Simulation summary

Within BEEF-vdW, a tungsten-on-vanadium substitution (site 1 of 4) in CaV4O10 [Pm, No. 6] (1 in 8) (remark: doubtful: it includes the strain energy of another functional's geometry) is found to have a substitution energy E_sub of 1.0 eV.

Within vdW-DF2, Co substituting for Be in orthorhombic BeSiN2 [Pna21] (1 in 8) is found to have a M_tot per cell of 3.001 μ_B and a largest local magnetic moment (spin contribution) of 2.304 μ_B.

In the lab, As2Te3 (amorphous) shows an optical gap of 0.83 eV (298 K, from (αħω)^1/2 extrapolation). beta-As2Te3 was studied in evGW0@r²SCAN (remark: doubtful), where its calculated max. energy gap near EF equals 0.432 eV and its calculated energy separation between the highest filled and lowest empty states equals 0.432 eV.

Zr5C4(10-11) surface [R-3m, No. 166] (11.5 Å film) was studied in DFT (r2SCAN), where its calculated electronic band gap equals 0.0 eV.

Within hybrid DFT (HSE06), the (010) surface of TiSi [Cmcm] (18.6 Å film) (remark: doubtful: it includes the strain energy of another functional's geometry) is found to have a γ_surf of 2.1 J m⁻².

A film, in (010) orientation, of CaMg5Sn6 (about 14 Å thick ({110} on the underlying tetragonal axes), with Zn for the outermost Mg) was studied in DFT (r2SCAN), where its calculated electronic band gap equals 0.0 eV.

Within DD-RSH-CAM, a neutral native rubidium interstitial in Rb3RhF6 [P-1, No. 2] (30-atom cell) is found to have a calculated max. energy gap near EF of 7.558 eV, a calculated energy separation between the highest filled and lowest empty states of 7.558 eV, a M_tot per cell of 1 μ_B and a largest local magnetic moment (spin contribution) of 0.797 μ_B.

Within DFT (r2SCAN), a gallium-on-boron substitution in Pt3B [P2221, No. 17] (1 in 8) is found to have an average DOS within approximately ±0.4 eV of the Fermi level of 0.459 states/eV per atom.

Within optB86b-vdW, a bromine-on-sulfur substitution in Bi3Te2S [P-3m1, No. 164] (1 in 6) (remark: doubtful: it includes the strain energy of another functional's geometry) is found to have a substitution energy E_sub of -0.3 eV.

Zr4Ta2Si3C2 [C2, No. 5] was studied in HSE03+SOC, where its calculated electronic band gap equals 0.0 eV.

Within r²SCAN+rVV10, Mn substituting for V in VOF2 [Pnn2] (1 in 8) is found to have a substitution energy E_sub of 2.7 eV.

A neutral zinc vacancy (site 1 of 3) in La2RhAu3Zn4 [P-4m2, No. 115] (30-atom cell, from the pure elements) was studied in r²SCAN+SOC, where its formation enthalpy equals 1.1 eV.

Ta3W3Mo2 [Amm2, No. 38] was studied in DFT (r2SCAN), where its average DOS within approximately ±0.4 eV of the Fermi level equals 0.573 states/eV per atom.

A molybdenum-on-cadmium substitution in cinnabar-type CdTe (1 in 12) was studied in DFT (PBEsol), where its substitution energy E_sub equals 2.5 eV.

A neutral native tellurium interstitial in ordered Mg0.5Zn0.5S0.625Te0.375 [P3m1, No. 156] (64-atom cell) was studied in PBEsol+D3(BJ), where its calculated max. energy gap near EF equals 0.272 eV and its calculated energy separation between the highest filled and lowest empty states equals 0.272 eV.

A neutral oxygen vacancy (next to 4 Ca and 1 Pt) in Ca2PtO4 [Pbam, No. 55] (28-atom cell) was studied in hybrid DFT (HSE06), where its mean outward NN displacement Δr around the defect equals -0.002 Å and its maximum host-atom displacement Δr_max equals 0.243 Å.